DFT results

* fcc Al, at 1.5 GPa: PBE+D3 theoretical bandgap energy 0.00 eV [experiment: Al (Fm-3m) at ambient pressure: band gap 0 eV (a metal, no gap)]